First-principles data

the reaction Hf(NH)I2* → Hf(NH)I* + I* on Hf/N-terminated HfN(100)
functional: r²SCAN+rVV10//rev-vdW-DF2
remark: this method puts whole depositions too far uphill; the program warned about an electronic state
reaction energy (each species adsorbed separately): -0.04 eV

reaction iPr-dad* → CH3CH(CH3)NCHCHNC(CH3)CH3* + H* on Al/Ni-terminated NiAl(110), iPr-dad: 1,4-diisopropyl-1,4-diazabutadiene
functional: optB88-vdW//rev-vdW-DF2
remark: not checked against measurements
reaction energy (each species adsorbed separately): 0.27 eV

reaction IrO(Cp)* → Ir(Cp)* + O* on Ir(211)
functional: optB88-vdW//rev-vdW-DF2
remark: this method puts whole depositions too far uphill
reaction energy (each species adsorbed separately): -0.91 eV

CH2NCCH* + O* → CHCNCH* + OH* on Ru(10-11)
functional: RPBE//rev-vdW-DF2
remark: not checked against measurements
reaction energy (each species adsorbed separately): 0.76 eV

the reaction N(CH3)3* → CH3N(CH2)CH3* + H* on W(110)
functional: optB88-vdW//rev-vdW-DF2
remark: not checked against measurements
reaction energy (each species adsorbed separately): -0.69 eV

amorphous HfO2, reaction Hf-O + HF → Hf-F + H-O of one molecule with one Hf-O bond, at one 2.25 Å bond picked as typical, with the attacked Hf bonded to 7 O, and the leaving O to 4 Hf at angles of 94°, 102° and 125° to the bond
functional: r²SCAN+rVV10
remark: this method missed its lab check on reaction energies; a learned potential made the glass; other bonds change too; the search is unsure in glasses with a metal; the molecule splits at another bond first
reaction energy (from the free gas and the empty glass, negative if favourable): -0.39 eV

amorphous SiO2 surface with an OH density of 4.1 nm⁻², reaction Ru(PhEt)(Et-chd) → Ru(PhEt)* + Et-chd (Ru(PhEt)(Et-chd) = (1-ethyl-1,4-cyclohexadiene)(ethylbenzene)ruthenium) at a full inhibitor layer of (dimethylamino)trimethylsilane (bound by SiMe3(NMe2) + H* → SiC3H9* + C2H7N; 2.8 per nm²), 1.45 nm² cell
functional: HSE06-D3(BJ)//r²SCAN+rVV10
remark: not checked against measurements; one patch of a glass that a learned potential made; other bonds change too; the slab has a lower form
reaction energy (from the separated reactants to the separated products): 1.65 eV

elementary step HCN* + * → CN* + H* on NbSi2(10-12) with Si termination
functional: r²SCAN+rVV10//rev-vdW-DF2
remark: not checked against measurements
reaction energy (each species adsorbed separately): 0.40 eV

conversion of Si2H6* and Br* into SiH3SiH2* and HBr* over the silicon-terminated (10-11) facet of hexagonal MoSi2
functional: rev-vdW-DF2
remark: not checked against measurements; the surface itself rearranges; a bond is so stretched that an adsorbate may be little more than its pieces
reaction energy (each species adsorbed separately): 0.45 eV

SiHF2* → SiF2* + H* on the Si/Ti-terminated C54-TiSi2(131) surface (lattice parameters a < b < c)
functional: optB88-vdW//rev-vdW-DF2
remark: not checked against measurements
reaction energy (each species adsorbed separately): 0.16 eV

CNH2* → NH2* + C* step on the Al-terminated (001) facet of θ-CuAl2
functional: RPBE//rev-vdW-DF2
remark: not checked against measurements
reaction energy (each species adsorbed separately): -1.05 eV

reaction Co(tmeda)Cl* + Al(CH3)2Cl2* → Co(tmeda)(CH3)Cl* + Al(CH3)Cl2* on Al/Co-terminated CoAl(110), tmeda: tetramethylethylenediamine
functional: r²SCAN+rVV10//rev-vdW-DF2
remark: this method puts whole depositions too far uphill; the energy of spin polarization is rev-vdW-DF2's; a bond is so stretched that an adsorbate may be little more than its pieces; a pose with a barely broken bond is lower; the slab's lower magnetic state isn't used
reaction energy (each species adsorbed separately): 0.75 eV

the reaction CH3CHCH2* → CH3CHCH* + H* on Mo(111)
functional: rev-vdW-DF2
remark: not checked against measurements
reaction energy (each species adsorbed separately): -0.12 eV

organosilica glass (SiCOH) with Si:CH3 = 3:2 (model composition Si27C18O45H54), reaction Si-CH3 + H2O → Si-OH + CH4 of one molecule with one Si-CH3 bond, at one 1.83 Å bond picked as typical, with the attacked Si bonded to 3 O and 1 C, and the leaving C to 3 H and 1 Si at angles of 108°, 111° and 113° to the bond
functional: PBE0-D3(BJ) on r²SCAN+rVV10 geometries
remark: the same calculation in r2SCAN+rVV10 missed its lab check on reaction energies; the glass is a bond-switching model
reaction energy (from the free gas and the empty glass, with the by-product removed to the gas, negative if favourable): -1.18 eV

amorphous TiO2 surface with an OH density of 4.1 nm⁻², reaction O-[C3H9Si]* + Ti(NMe2)4 → O-Ti(NMe2)3* + [C3H9Si]NMe2 (Ti(NMe2)4 = tetrakis(dimethylamido)titanium) at a full inhibitor layer of (dimethylamino)trimethylsilane (bound by SiMe3(NMe2) + H* → SiC3H9* + C2H7N; 3.4 per nm²), 1.46 nm² cell
functional: HSE06-D3(BJ)//r²SCAN+rVV10
remark: not checked against measurements; one patch of a glass that a learned potential made; the separated products may be too high
reaction energy (from the separated reactants to the separated products): -0.50 eV

the reaction Ni(acac)2* → Ni(acac)* + acac* on Si-terminated NiSi2(111), acac: acetylacetonate
functional: rev-vdW-DF2
remark: this method puts whole depositions too far uphill
reaction energy (each species adsorbed separately): -1.74 eV